Simulation summary

- monoclinic Ag₂Ba₂HfS₅ in C2/m: DFT-r2SCAN enthalpy of formation -1.6 eV per atom
- Mg2CdZnO4 in Pm: MACE-MPA-0+D3(BJ) (machine-learned potential) enthalpy of formation -2.1 eV per atom
- Cu6PbWTe8 in F-43m: DFT-PBEsol enthalpy of formation 0.0 eV per atom
- Zr6AlGa2N3 in C2/m: PET-MAD-S 1.6 (machine-learned potential) enthalpy of formation -1.2 eV per atom